Calculated properties

At the MN12-SX level, Al$_2$SeSCl$_2$ in Pm (+2.4% strain along the [010] axis, no transverse cell relaxation) shows a calculated E$_g$ of 4.67 eV.